Computed values

r2SCAN+rVV10 predicts that an isolated sheet of ordered MoSSe0.5Te0.5 in C2/m (layer number N = 1) has a cleavage energy of 0.35 J/m².
PET-OMat-S+D3(BJ) (machine-learned potential) gives an isolated sheet of MgPSe3 in R-3 (2-layer stack) a cleavage energy of 0.33 J/m².
r2SCAN+rVV10 gives an isolated sheet of HfTi2Se6 in P-31m (2-layer stack) a cleavage energy of 0.35 J/m².
DFT (LDA) predicts that a sheet of PtTeSe4 in C2/m (1 layer) has a cleavage energy of 0.44 J/m².
rVV10 gives an isolated sheet of InGeTe3 in P-31m (4-layer stack) (remark: doubtful) a cleavage energy of 0.43 J/m².
vdW-DF-C09 predicts that an isolated sheet of AlSCl in P3m1 (2-layer stack) has a cleavage energy of 0.43 J/m².
optB88-vdW predicts that an isolated sheet of TaSn3SSe7 in Pm (layer number N = 1) has a cleavage energy of 0.35 J/m².
rev-vdW-DF2 predicts that an isolated sheet of InSbSe in Cm (2-layer stack) has a cleavage energy of 0.30 J/m².
r2SCAN+D3(BJ) gives a sheet of Re2SSe3 in P-1 (3 layers) a cleavage energy of 0.44 J/m².
r2SCAN+D3(BJ) gives an isolated sheet of VSe2H in R3m (3-layer stack) a cleavage energy of 0.50 J/m².
MACE-MPA-0+D3(BJ) (machine-learned potential) gives an isolated sheet of RuInI6 in C2 (layer number N = 1) a cleavage energy of 0.29 J/m².
rVV10 predicts that a sheet of HfPt4S4Se6 in C2/m (1 layer) has a cleavage energy of 0.45 J/m².